We ran LAK with a full core hole on r2SCAN geometries on an O atom (neighbours Ga at 1.86 Å (which has 4 O), In at 2.15 Å (6 O), In at 2.20 Å (6 O), In at 2.32 Å (7 O)) in amorphous 10:1:1 indium-gallium-zinc oxide (undefected host, quenched structure no. 1, broadening width 1 eV, energies corrected to reproduce the experimental peak in ZnO) (remark: not checked against measurements; a learned potential made the glass) and found that its cross section at the 1st of 2 maxima in the O K-edge NEXAFS spectrum is 0.98 Mb and its O K-edge XAS peak cross-section (peak 2 of 2) is 1.07 Mb.

When an O atom (neighbours Ga at 1.83 Å (which has 5 O), Zn at 1.95 Å (4 O), In at 2.06 Å (6 O)) in amorphous 1:1:4 indium-gallium-zinc oxide (undefected host, quenched structure no. 3, broadening width 1 eV, energies corrected to reproduce the experimental peak in ZnO) is calculated with r2SCAN with a full core hole (remark: not checked against measurements; a learned potential made the glass), the cross section at the 1st of 3 maxima in the O K-edge NEXAFS spectrum is 1.15 Mb, the O K-edge XAS peak cross-section (peak 2 of 3) is 0.76 Mb and the oxygen K-edge X-ray absorption cross section at peak 3 of 3 is 0.46 Mb.

When an O atom (neighbours Ga at 1.84 Å (which has 4 O), Ga at 1.87 Å (4 O), Zn at 1.97 Å (4 O)) in amorphous phase of InGaZnO4 (3 K/ps quench) (undefected host, quenched structure no. 4, broadening width 1 eV, energies corrected to reproduce the experimental peak in ZnO) is calculated with r2SCAN with a full core hole (remark: not checked against measurements; a learned potential made the glass), the oxygen K-shell absorption cross-section σ at the spectrum's only peak is 1.13 Mb.

We ran r2SCAN with a full core hole on an O atom (neighbours Ga at 1.82 Å (which has 4 O), Zn at 1.91 Å (4 O), In at 2.18 Å (6 O)) in amorphous 2:1:1 indium-gallium-zinc oxide (undefected host, quenched structure no. 3, broadening width 1 eV, energies corrected to reproduce the experimental peak in ZnO) (remark: not checked against measurements; a learned potential made the glass) and found that its cross section at the 1st of 3 maxima in the O K-edge NEXAFS spectrum is 0.89 Mb, its O K-edge XAS peak cross-section (peak 2 of 3) is 0.94 Mb and its oxygen K-edge X-ray absorption cross section at peak 3 of 3 is 0.41 Mb.

When an O atom (neighbours Ga at 1.91 Å (which has 5 O), Ga at 2.08 Å (5 O), In at 2.18 Å (6 O), In at 2.19 Å (6 O)) in amorphous In-Ga-Zn oxide (In:Ga:Zn = 3:1:1) (defect-free, quenched sample 1, 1 eV broadening, energy scale calibrated to ZnO's measured peak) is calculated with r2SCAN with a full core hole (remark: not checked against measurements; a learned potential made the glass), the cross section at the 1st of 2 maxima in the O K-edge NEXAFS spectrum is 1.22 Mb and the O K-edge XAS peak cross-section (peak 2 of 2) is 1.05 Mb.

When an O atom (neighbours Ga at 1.90 Å (which has 4 O), Ga at 1.91 Å (4 O), Ga at 1.96 Å (5 O); 2.48 Å from the defect) at an O vacancy (charge +2; the missing O was bonded to 3 Ga; nearest metals Ga at 2.3 Å, Ga at 2.4 Å, Ga at 2.7 Å, Ga at 3.0 Å and Ga at 3.3 Å) in amorphous form of Ga2O3 (broadening of 1 eV, energy axis shifted so the ZnO peak matches experiment) is calculated with r2SCAN with half a core hole (remark: not checked against measurements; a learned potential made the glass), the cross section at the 1st of 3 maxima in the O K-edge NEXAFS spectrum is 1.18 Mb, the O K-edge XAS peak cross-section (peak 2 of 3) is 1.18 Mb and the oxygen K-edge X-ray absorption cross section at peak 3 of 3 is 0.88 Mb.

We ran r2SCAN with a full core hole on an O atom (neighbours In at 2.04 Å (which has 4 O), In at 2.06 Å (5 O), In at 2.09 Å (5 O); 2.54 Å from the defect) at an O vacancy (charge 0; the missing O was bonded to 2 In and 1 Ga; nearest metals Ga at 1.6 Å, In at 2.2 Å, In at 2.6 Å, Ga at 3.0 Å and In at 3.6 Å) in amorphous In-Ga oxide (In:Ga = 3:1) (1 eV broadening, energy scale calibrated to ZnO's measured peak) (remark: not checked against measurements; a learned potential made the glass) and found that its cross section at the 1st of 2 maxima in the O K-edge NEXAFS spectrum is 1.11 Mb and its O K-edge XAS peak cross-section (peak 2 of 2) is 0.65 Mb.

When an O atom (of a hydroxyl; neighbours Ga at 2.04 Å (which has 5 O), In at 2.09 Å (6 O); H at 0.982 Å; 0.98 Å from the defect) at interstitial H (charge +1; as a hydroxyl; nearest metals In at 2.7 Å, Ga at 2.7 Å, In at 2.7 Å, Ga at 2.8 Å and In at 2.9 Å) in non-crystalline In-Ga oxide of metal composition In:Ga = 1:1 (broadening of 1 eV, energy axis shifted so the ZnO peak matches experiment) is calculated with r2SCAN with half a core hole (remark: not checked against measurements; a learned potential made the glass; includes a lasting rearrangement of the glass), the cross section at the 1st of 4 maxima in the O K-edge NEXAFS spectrum is 0.43 Mb, the O K-edge XAS peak cross-section (peak 2 of 4) is 0.68 Mb, the oxygen K-edge X-ray absorption cross section at peak 3 of 4 is 1.38 Mb and the O K-edge NEXAFS peak height (absolute cross section, 4th of 4 peaks) is 1.10 Mb.

We ran r2SCAN with a full core hole on an O atom (of a hydroxyl; neighbours Ga at 2.05 Å (which has 5 O), Zn at 2.12 Å (5 O), In at 2.22 Å (5 O); H at 0.984 Å; 0.98 Å from the defect) at interstitial H (charge +1; as a hydroxyl; nearest metals Zn at 2.6 Å, Ga at 2.7 Å, Zn at 2.8 Å, Zn at 2.8 Å and In at 2.9 Å) in amorphous 5:1:6 indium-gallium-zinc oxide (broadening of 1 eV, energy axis shifted so the ZnO peak matches experiment) (remark: not checked against measurements; a learned potential made the glass) and found that its cross section at the 1st of 3 maxima in the O K-edge NEXAFS spectrum is 1.04 Mb, its O K-edge XAS peak cross-section (peak 2 of 3) is 1.29 Mb and its oxygen K-edge X-ray absorption cross section at peak 3 of 3 is 0.46 Mb.

We ran r2SCAN with a full core hole on an O atom (neighbours In at 2.04 Å (which has 5 O), In at 2.05 Å (5 O), In at 2.14 Å (5 O)) in amorphous form of In2O3 (undefected host, quenched structure no. 2, broadening width 1 eV, energies corrected to reproduce the experimental peak in ZnO) (remark: not checked against measurements; a learned potential made the glass) and found that its cross section at the 1st of 3 maxima in the O K-edge NEXAFS spectrum is 1.05 Mb, its O K-edge XAS peak cross-section (peak 2 of 3) is 0.78 Mb and its oxygen K-edge X-ray absorption cross section at peak 3 of 3 is 0.55 Mb.

When an O atom (neighbours Ga at 1.79 Å (which has 4 O), Zn at 1.93 Å (5 O), Zn at 1.94 Å (4 O)) in amorphous 1:3:2 indium-gallium-zinc oxide (undefected host, quenched structure no. 2, broadening width 1 eV, energies corrected to reproduce the experimental peak in ZnO) is calculated with LAK with a full core hole on r2SCAN geometries (remark: not checked against measurements; a learned potential made the glass), the cross section at the 1st of 4 maxima in the O K-edge NEXAFS spectrum is 0.93 Mb, the O K-edge XAS peak cross-section (peak 2 of 4) is 0.95 Mb, the oxygen K-edge X-ray absorption cross section at peak 3 of 4 is 0.93 Mb and the O K-edge NEXAFS peak height (absolute cross section, 4th of 4 peaks) is 0.51 Mb.

We ran LAK with a full core hole on r2SCAN geometries on an O atom (neighbours Ga at 1.85 Å (which has 4 O), Zn at 1.91 Å (4 O), Zn at 2.05 Å (5 O), Zn at 2.08 Å (5 O)) in amorphous 2:1:2 indium-gallium-zinc oxide (undefected host, quenched structure no. 3, broadening width 1 eV, energies corrected to reproduce the experimental peak in ZnO) (remark: not checked against measurements; a learned potential made the glass) and found that its cross section at the 1st of 2 maxima in the O K-edge NEXAFS spectrum is 1.60 Mb and its O K-edge XAS peak cross-section (peak 2 of 2) is 0.51 Mb.

When an O atom (neighbours Zn at 1.88 Å (which has 4 O), In at 2.13 Å (5 O), In at 2.26 Å (6 O), In at 2.48 Å (6 O)) in amorphous 1:1:2 indium-gallium-zinc oxide (undefected host, quenched structure no. 2, broadening width 1 eV, energies corrected to reproduce the experimental peak in ZnO) is calculated with LAK with a full core hole on r2SCAN geometries (remark: not checked against measurements; a learned potential made the glass), the cross section at the 1st of 4 maxima in the O K-edge NEXAFS spectrum is 0.82 Mb, the O K-edge XAS peak cross-section (peak 2 of 4) is 0.61 Mb, the oxygen K-edge X-ray absorption cross section at peak 3 of 4 is 0.46 Mb and the O K-edge NEXAFS peak height (absolute cross section, 4th of 4 peaks) is 0.39 Mb.

When an O atom (neighbours Ga at 1.92 Å (which has 5 O), In at 2.05 Å (5 O), In at 2.12 Å (6 O)) in amorphous In-Ga-Zn oxide (In:Ga:Zn = 2:2:1) (defect-free, quenched sample 4, 1 eV broadening, energy scale calibrated to ZnO's measured peak) is calculated with r2SCAN with a full core hole (remark: not checked against measurements; a learned potential made the glass), the cross section at the 1st of 4 maxima in the O K-edge NEXAFS spectrum is 1.09 Mb, the O K-edge XAS peak cross-section (peak 2 of 4) is 0.74 Mb, the oxygen K-edge X-ray absorption cross section at peak 3 of 4 is 0.72 Mb and the O K-edge NEXAFS peak height (absolute cross section, 4th of 4 peaks) is 0.38 Mb.

We ran r2SCAN with half a core hole on an O atom (neighbours Zn at 1.90 Å (which has 4 O), Zn at 2.04 Å (4 O), In at 2.11 Å (6 O), In at 2.21 Å (6 O)) in non-crystalline In-Zn oxide of metal composition In:Zn = 1:1 (undefected host, quenched structure no. 1, broadening width 1 eV, energies corrected to reproduce the experimental peak in ZnO) (remark: not checked against measurements; a learned potential made the glass) and found that its cross section at the 1st of 2 maxima in the O K-edge NEXAFS spectrum is 0.84 Mb and its O K-edge XAS peak cross-section (peak 2 of 2) is 1.11 Mb.

When an O atom (neighbours Zn at 2.00 Å (which has 4 O), Zn at 2.02 Å (4 O), Zn at 2.13 Å (4 O), In at 2.16 Å (5 O)) in amorphous In-Zn oxide (In:Zn = 1:3) (defect-free, quenched sample 1, 1 eV broadening, energy scale calibrated to ZnO's measured peak) is calculated with r2SCAN with half a core hole (remark: not checked against measurements; a learned potential made the glass), the cross section at the 1st of 3 maxima in the O K-edge NEXAFS spectrum is 0.86 Mb, the O K-edge XAS peak cross-section (peak 2 of 3) is 1.14 Mb and the oxygen K-edge X-ray absorption cross section at peak 3 of 3 is 1.13 Mb.

We ran r2SCAN with half a core hole on an O atom (neighbours Zn at 2.01 Å (which has 4 O), In at 2.14 Å (5 O), In at 2.21 Å (6 O), In at 2.23 Å (5 O)) in amorphous 3:1:2 indium-gallium-zinc oxide (undefected host, quenched structure no. 4, broadening width 1 eV, energies corrected to reproduce the experimental peak in ZnO) (remark: not checked against measurements; a learned potential made the glass) and found that its cross section at the 1st of 3 maxima in the O K-edge NEXAFS spectrum is 0.95 Mb, its O K-edge XAS peak cross-section (peak 2 of 3) is 0.93 Mb and its oxygen K-edge X-ray absorption cross section at peak 3 of 3 is 0.71 Mb.

When an O atom (neighbours In at 2.05 Å (which has 5 O), In at 2.11 Å (6 O), Zn at 2.16 Å (5 O), In at 2.19 Å (6 O)) in amorphous 4:1:1 indium-gallium-zinc oxide (undefected host, quenched structure no. 3, broadening width 1 eV, energies corrected to reproduce the experimental peak in ZnO) is calculated with r2SCAN with a full core hole (remark: not checked against measurements; a learned potential made the glass), the cross section at the 1st of 3 maxima in the O K-edge NEXAFS spectrum is 0.89 Mb, the O K-edge XAS peak cross-section (peak 2 of 3) is 0.73 Mb and the oxygen K-edge X-ray absorption cross section at peak 3 of 3 is 0.41 Mb.

When an O atom (neighbours Ga at 1.80 Å (which has 4 O), Zn at 1.90 Å (4 O), Zn at 2.13 Å (5 O)) in amorphous 1:3:6 indium-gallium-zinc oxide (undefected host, quenched structure no. 2, broadening width 1 eV, energies corrected to reproduce the experimental peak in ZnO) is calculated with r2SCAN with half a core hole (remark: not checked against measurements; a learned potential made the glass), the cross section at the 1st of 3 maxima in the O K-edge NEXAFS spectrum is 0.87 Mb, the O K-edge XAS peak cross-section (peak 2 of 3) is 1.00 Mb and the oxygen K-edge X-ray absorption cross section at peak 3 of 3 is 0.40 Mb.